compound	symmetry	case	theory	N_v*K* for electrons (n = 10²⁰ cm⁻³, T = 300 K)	n-type power factor anisotropy at room temperature (best-axis peak over worst-axis value at the same doping)	p-type N_v*K* at room temperature and a carrier density of 10²⁰ cm⁻³	p-type PF_best/PF_worst at room temperature and the optimal doping for the best axis
OsAs2Se	P1, #1	temperature: 300, doping: 20	r2SCAN	0.8	3.4	1.3	1.6
PtAs2 (platinum diarsenide)	Pa-3, #205	temperature: 300, doping: 20	r2SCAN	3.5	1.0	13.0	1.0